formula & case & theory & ionization potential [eV] \\
\hline
BiInSe$_{3}$ & atomically thin sheet, in-plane uniaxial ε = +3.6%, ⊥ shortest lattice translation, other dimensions kept constant & DFT (PBE) & 5.87 \\